Computed values

When the reaction HfCl4 → HfCl3* + Cl* at a full inhibitor layer of acetic acid (bound by AcOH → C2H3O2* + ½ H2; 7.4 per nm²), less one molecule per cell, on bare W(110) surface (surface cell area 1.48 nm², p = 10 Pa) is calculated with transition-state theory on r2SCAN+rVV10 (remark: not checked against measurements; the inhibitors move aside, over an unknown barrier; with estimated vibrations), the log10 of the prefactor of the reaction from the adsorbed state in s⁻¹ (250 °C) is 11.3 and the log10 of the rate constant of the reaction from the adsorbed state in s⁻¹ (250 °C) is -6.4.

When the reaction [C2H3O2]* + Ru(EtCp)(dmpd) → dmpd* + [C2H3O2]Ru(EtCp) (Ru(EtCp)(dmpd) = (2,4-dimethylpentadienyl)(ethylcyclopentadienyl)ruthenium) at a full inhibitor layer of acetic acid (bound by AcOH + OH* → C2H3O2* + H2O; 0.7 per nm²) on methylated amorphous SiO2 as a model for SiOCH, with 2.8 Si–CH3 nm⁻² and 1.4 OH nm⁻² (surface cell area 1.45 nm², p = 10 Pa) is calculated with transition-state theory on r2SCAN+rVV10 (remark: not checked against measurements; a higher saddle may lie on the way; from a constrained structure, not a true saddle; one patch of a glass that a learned potential made; the slab may have a lower form; with estimated vibrations), the log10 of the prefactor of the reaction from the adsorbed state in s⁻¹ (250 °C) is 13.1 and the log10 of the rate constant of the reaction from the adsorbed state in s⁻¹ (250 °C) is -25.5.

When the reaction HCOOH → O2CH* + H* (by O-H scission) on bare Mo(110) surface (surface cell area 1.12 nm², p = 10 Pa) is calculated with transition-state theory on r2SCAN+rVV10 (remark: this method missed its lab check on sticking probabilities; with estimated vibrations), the log10 of the prefactor of the reaction from the adsorbed state in s⁻¹ (250 °C) is 13.2 and the log10 of the rate constant of the reaction from the adsorbed state in s⁻¹ (250 °C) is 8.8.

We ran transition-state theory on r2SCAN+rVV10 on the reaction OH* + EtSH → SEt* + H2O (EtSH = ethanethiol) on a-Al2O3 (7.2 OH/nm²) (surface cell area 1.11 nm², p = 10 Pa) (remark: this method missed its lab check on sticking probabilities; an unconfirmed saddle; one patch of a glass that a learned potential made; other bonds change too; the slab has a lower form; with estimated vibrations) and found that its log10 of the prefactor of the reaction from the adsorbed state in s⁻¹ (250 °C) is 12.1 and its log10 of the rate constant of the reaction from the adsorbed state in s⁻¹ (250 °C) is 6.4.

We ran transition-state theory on r2SCAN+rVV10 on the reaction O-H* + HfI4 → O-HfI3* + HI at a full inhibitor layer of ethanol (bound by EtOH + OH* → C2H5O* + H2O; 5.9 per nm²) on a-HfO2 (6.7 OH/nm²) (surface cell area 1.19 nm², p = 10 Pa) (remark: not checked against measurements; a lower path may exist; an unconfirmed saddle; one patch of a glass that a learned potential made; with estimated vibrations) and found that its log10 of the prefactor of the reaction from the adsorbed state in s⁻¹ (250 °C) is 12.0 and its log10 of the rate constant of the reaction from the adsorbed state in s⁻¹ (250 °C) is 5.7.

We ran transition-state theory on r2SCAN+rVV10 on the reaction Ru(acac)2(CO)2 → Ru(acac)2(CO)* + CO* (Ru(acac)2(CO)2 = bis(acetylacetonato)dicarbonylruthenium) on bare Ru(0001) surface (surface cell area 1.57 nm², p = 10 Pa) (remark: this method missed its lab check on sticking probabilities; the adsorbed molecule has a nearly broken bond) and found that its log10 of the prefactor of the reaction from the adsorbed state in s⁻¹ (250 °C) is 13.6 and its log10 of the rate constant of the reaction from the adsorbed state in s⁻¹ (250 °C) is 8.8.

We ran transition-state theory on r2SCAN+rVV10 on the reaction InCp → C5H4In* + H* (by C-H scission, with the H going to the surface's N; InCp = (cyclopentadienyl)indium) on clean TiN (100) facet (surface cell area 1.16 nm², p = 10 Pa) (remark: this method missed its lab check on sticking probabilities; its electronic state is in doubt; with estimated vibrations) and found that its log10 of the prefactor of the reaction from the adsorbed state in s⁻¹ (250 °C) is 12.4 and its log10 of the rate constant of the reaction from the adsorbed state in s⁻¹ (250 °C) is 2.1.

We ran transition-state theory on r2SCAN+rVV10 on the reaction BuPO3H2 → O2P(OH)Bu* + H* (by O-H scission; BuPO3H2 = butylphosphonic acid) on amorphous TiO2 with 4.1 OH per nm² (1.46 nm² cell, gas at 10 Pa) (remark: this method missed its lab check on sticking probabilities; one patch of a glass that a learned potential made) and found that its log10 of the prefactor of the reaction from the adsorbed state in s⁻¹ (250 °C) is 12.8 and its log10 of the rate constant of the reaction from the adsorbed state in s⁻¹ (250 °C) is 10.5.

We ran transition-state theory on r2SCAN+rVV10 on the reaction Mo(C6H6)2 → C12H11Mo* + H* (by C-H scission) on amorphous WO3 surface bearing 4.1 OH groups per square nanometer, a model of the native oxide on W metal (surface cell area 1.46 nm², p = 10 Pa) (remark: this method missed its lab check on sticking probabilities; a higher saddle may lie on the way; a lower path may exist; an electron probably moves on adsorption; may be too low, as electrons probably enter the slab's coarsely sampled conduction band; one patch of a glass that a learned potential made; the adsorbed molecule is an ion; the path was followed in a higher electronic state; with estimated vibrations) and found that its log10 of the prefactor of the reaction from the adsorbed state in s⁻¹ (250 °C) is 12.3 and its log10 of the rate constant of the reaction from the adsorbed state in s⁻¹ (250 °C) is -4.2.

When the reaction [C2H3O2]* + HfCp(OMe)3 → OMe* + [C2H3O2]Hf(C5H5)(OMe)2 (HfCp(OMe)3 = (cyclopentadienyl)trimethoxohafnium) at a full inhibitor layer of acetic acid (bound by AcOH + NH2* → C2H3O2* + NH3; 4.3 per nm²) on amorphous Si3N4 with 4.3 NH2 and 4.3 NH per nm² (1.16 nm² cell, gas at 10 Pa) is calculated with transition-state theory on r2SCAN+rVV10 (remark: not checked against measurements; a higher saddle may lie on the way; from a constrained structure, not a true saddle; its edge-sharing tetrahedra may be unusually reactive; one patch of a glass that a learned potential made; the slab has a lower form; with estimated vibrations), the log10 of the prefactor of the reaction from the adsorbed state in s⁻¹ (250 °C) is 13.1 and the log10 of the rate constant of the reaction from the adsorbed state in s⁻¹ (250 °C) is -0.5.

When the reaction Mo(C6H6)2 → Mo(C6H6)* + C6H6* on bare Co(0001) surface (surface cell area 0.84 nm², p = 10 Pa) is calculated with transition-state theory on r2SCAN+rVV10 (remark: this method missed its lab check on sticking probabilities; a higher saddle may lie on the way; crowded by its periodic images; the adsorbed molecule has a nearly broken bond; the saddle covers only part of the step; with estimated vibrations), the log10 of the prefactor of the reaction from the adsorbed state in s⁻¹ (250 °C) is 12.8 and the log10 of the rate constant of the reaction from the adsorbed state in s⁻¹ (250 °C) is 5.5.

We ran transition-state theory on r2SCAN+rVV10 on the reaction [C11H19O2]* + Ru(tmm)(CO)3 → [C11H19O2]Ru(tmm)(CO)2* + CO (Ru(tmm)(CO)3 = tricarbonyl(trimethylenemethane)ruthenium) at a full inhibitor layer of 2,2,6,6-tetramethyl-3,5-heptanedione (enol) (bound by Hthd → C11H19O2* + ½ H2; 1.3 per nm²) on bare Cu(111) surface (surface cell area 1.48 nm², p = 10 Pa) (remark: not checked against measurements; from a constrained structure, not a true saddle; with estimated vibrations) and found that its log10 of the prefactor of the reaction from the adsorbed state in s⁻¹ (250 °C) is 13.1 and its log10 of the rate constant of the reaction from the adsorbed state in s⁻¹ (250 °C) is -7.1.

When the reaction HfCp(OMe)3 → HfC8H14O3(H)* (in which the surface's O-H bond parts, with what it took from the surface in brackets; HfCp(OMe)3 = (cyclopentadienyl)trimethoxohafnium) on a-Ta2O5 (4.7 OH/nm²) (surface cell area 1.27 nm², p = 10 Pa) is calculated with transition-state theory on r2SCAN+rVV10 (remark: this method missed its lab check on sticking probabilities; from a constrained structure, not a true saddle; includes a rearrangement of the surface; one patch of a glass that a learned potential made; the slab has a lower form; with estimated vibrations), the log10 of the prefactor of the reaction from the adsorbed state in s⁻¹ (250 °C) is 14.2 and the log10 of the rate constant of the reaction from the adsorbed state in s⁻¹ (250 °C) is 12.5.

We ran transition-state theory on r2SCAN+rVV10 on the reaction O-H* + PH2(tBu) → O-PH(tBu)* + H2 (PH2(tBu) = (tert-butyl)phosphine) on a-Si2N2O surface with 1.7 NH2 nm⁻², 3.4 OH nm⁻² and 3.4 NH nm⁻² (surface cell area 1.18 nm², p = 10 Pa) (remark: this method missed its lab check on sticking probabilities; its edge-sharing tetrahedra may be unusually reactive; one patch of a glass that a learned potential made; the slab has a lower form; with estimated vibrations) and found that its log10 of the prefactor of the reaction from the adsorbed state in s⁻¹ (250 °C) is 11.5 and its log10 of the rate constant of the reaction from the adsorbed state in s⁻¹ (250 °C) is -12.1.